Simulation summary

Crystal  Functional  Remark  Thermodynamic threshold (T = 0 K) [eV]
electron-attachment-induced cleavage of vapor-phase MoO2F2 into neutral MoOF2 and the atomic oxygen anion  PBE0-D3(BJ)//ωB97X-D3(BJ)  not checked against measurements  4.78